Calculated properties

[DFT-PBEsol] VRuAg2 in P4/nmm, neutral Ru-on-Ag antisite (next to 8 Ag and 4 Ru), 32-atom cell: mean density of states in a window of roughly ±0.4 eV centred on E_F = 0.581 states/eV per atom
[r²SCAN+rVV10] Zr2Pd3Te10 in P-1, #2, neutral Pd_Te (site 1 of 5), supercell size: 30 atoms: mean density of states in a window of roughly ±0.4 eV centred on E_F = 0.409 states/eV per atom
[WC] Ca2Pt4ZnSi3 in P-4m2, #115: mean density of states in a window of roughly ±0.4 eV centred on E_F = 0.511 states/eV per atom
[vdW-DF2] ScNi2P2 in I4/mmm, #139, neutral V_Ni, supercell size: 25 atoms: mean density of states in a window of roughly ±0.4 eV centred on E_F = 0.364 states/eV per atom
[DFT-HSE06] LaYPS in R3m: mean density of states in a window of roughly ±0.4 eV centred on E_F = 0.300 states/eV per atom
[DFT-HSE06] Zr6SiSb2 in P31m, #157: mean density of states in a window of roughly ±0.4 eV centred on E_F = 0.385 states/eV per atom
[DFT-r2SCAN] Ce3UB3C5 in Pmm2, #25: mean density of states in a window of roughly ±0.4 eV centred on E_F = 0.732 states/eV per atom
[DFT-r2SCAN] Ta2Sn in I4/mmm, #139, Pb_Ta, 1 of 18 replaced: mean density of states in a window of roughly ±0.4 eV centred on E_F = 0.484 states/eV per atom
[DFT-r2SCAN] Sr2Cu4ZnSi3 in P-4m2, #115, neutral Cu_i, supercell size: 30 atoms: mean density of states in a window of roughly ±0.4 eV centred on E_F = 0.365 states/eV per atom
[rev-vdW-DF2] Mo2GaC MAX phase in P63/mmc, #194, Br_C, 1 of 8 replaced: mean density of states in a window of roughly ±0.4 eV centred on E_F = 0.568 states/eV per atom
[HSEsol] Pd6Au2Ag in C2/m, #12, neutral V_Au, supercell size: 36 atoms: mean density of states in a window of roughly ±0.4 eV centred on E_F = 0.718 states/eV per atom
[r²SCAN+SOC] WPt6Au in P4/mmm, Cu substituting for Au, 1 in 4: mean density of states in a window of roughly ±0.4 eV centred on E_F = 0.696 states/eV per atom
[DFT-PBEsol] Ti6PdSb in Pm-3, #200: mean density of states in a window of roughly ±0.4 eV centred on E_F = 1.140 states/eV per atom
[rev-vdW-DF2] GaBPSb in Cm, #8, neutral V_Sb (site 2 of 3), supercell size: 24 atoms: mean density of states in a window of roughly ±0.4 eV centred on E_F = 0.158 states/eV per atom
[OFR2] Ni3Pt4In in Pmmm, #47: mean density of states in a window of roughly ±0.4 eV centred on E_F = 1.066 states/eV per atom, spin polarization near the Fermi level = -44.20 %, maximum spin magnetic moment on a single atom = 0.799 Bohr magnetons
[SCAN] TaNb2W3Al2 in C2, #5: mean density of states in a window of roughly ±0.4 eV centred on E_F = 0.896 states/eV per atom
[r²SCAN+rVV10] NbWMo2Te8 in P-6m2, #187, Bi_Te (site 1 of 4), 1 of 32 replaced (remark: doubtful: the cells may differ in a second way, such as a distortion that only some of them made, so their differences needn't come from the stated change): mean density of states in a window of roughly ±0.4 eV centred on E_F = 0.363 states/eV per atom
[DFT-r2SCAN] ZrAgSn2 in P4/mmm, #123: mean density of states in a window of roughly ±0.4 eV centred on E_F = 0.482 states/eV per atom
[DFT-PBEsol] K3ScTa2O9 in P-3m1, #164: mean density of states in a window of roughly ±0.4 eV centred on E_F = 0.572 states/eV per atom
[AM05] CrB-type scandium monosilicide in Cmcm, #63, Hf_Sc, 1 of 14 replaced: mean density of states in a window of roughly ±0.4 eV centred on E_F = 0.522 states/eV per atom
[DFT-r2SCAN] RhPt3Zn4 in P4/mmm, #123: mean density of states in a window of roughly ±0.4 eV centred on E_F = 0.234 states/eV per atom
[HSE12s] NbW3S4Te4 in Pm, #6: mean density of states in a window of roughly ±0.4 eV centred on E_F = 0.306 states/eV per atom
[SG4] Y2PdIn8 in P4/mmm, #123, Ga_In (site 1 of 3), 1 of 24 replaced: mean density of states in a window of roughly ±0.4 eV centred on E_F = 0.369 states/eV per atom
[HSE12s] L12 TiPt3, Rh_Pt, 1 of 24 replaced: mean density of states in a window of roughly ±0.4 eV centred on E_F = 0.263 states/eV per atom
[DFT-r2SCAN] Bi3Sb3Te8 in C2/m, #12: mean density of states in a window of roughly ±0.4 eV centred on E_F = 0.368 states/eV per atom, formation energy referenced to the Cmmm phases of Bi3Te4 and Sb3Te4 = -5.445 meV per atom
[DFT (LDA)] Sc2NbSi2 in P4/mbm, W substituting for Nb, 1 in 6: mean density of states in a window of roughly ±0.4 eV centred on E_F = 0.810 states/eV per atom
[GAM] Ag2AlTeSe4 in P1, #1, Ge_Al, 1 of 4 replaced: mean density of states in a window of roughly ±0.4 eV centred on E_F = 0.403 states/eV per atom
[BEEF-vdW] Pd6SnBi2 in Cm, Sb substituting for Sn, 1 in 4: mean density of states in a window of roughly ±0.4 eV centred on E_F = 0.394 states/eV per atom
[DFT-HSE06] Pt5Ni3Si8 in Pm: mean density of states in a window of roughly ±0.4 eV centred on E_F = 0.195 states/eV per atom
[DFT-PBEsol] Ta7Mo in Im-3m, #229, neutral Mo_Ta (next to 8 Ta), supercell size: 32 atoms: mean density of states in a window of roughly ±0.4 eV centred on E_F = 1.157 states/eV per atom
[DFT-HSE06] Pd7Au2 in P-31m, neutral Au vacancy, 27-atom cell: mean density of states in a window of roughly ±0.4 eV centred on E_F = 1.069 states/eV per atom
[OFR2] SrHfZr2N4 in R3m, #160: mean density of states in a window of roughly ±0.4 eV centred on E_F = 0.241 states/eV per atom